{"formula": "Rh", "sg": "Fm-3m", "case": "step along [001] on the (110) surface, unreconstructed, one layer high, from the vicinal (210) surface with terraces 4.0 Å wide", "xc": "PBEsol", "decrease in step formation energy per step period upon structural relaxation [meV]": 1, "number of extra broken bonds per step period relative to the terraces (3.20 Å cutoff)": 1, "unit cell length along the step edge [angstrom]": 3.77, "step height h [angstrom]": 1.33}
{"formula": "WSi2 (tungsten silicide)", "case": "step edge parallel to [1-11] between (110) terraces, C11b, no reconstruction, monolayer-high step from the (4 3 -1) vicinal surface, terrace width 13.7 Å, second lowest-energy edge termination in PBEsol at midway chemical potentials, lowest-coordinated atom Si with 5 neighbours, 1 more Si atom per period than bulk crystal and terraces", "xc": "PBEsol", "decrease in step formation energy per step period upon structural relaxation [meV]": 80, "number of extra broken bonds per step period relative to the terraces (3.13 Å cutoff)": 4, "unit cell length along the step edge [angstrom]": 4.52, "step height h [angstrom]": 2.27}